First-principles data

[rMS-RPBEl] MoWTl₂O₈ (Immm, #71): reflectance R at λ = 589 nm = 13.75 %, index of refraction n for 589 nm light = 2.080, optical extinction coefficient at a wavelength of 589 nm = 0.399, index of refraction n for 193 nm light = 1.554, optical extinction coefficient at a wavelength of 193 nm = 0.977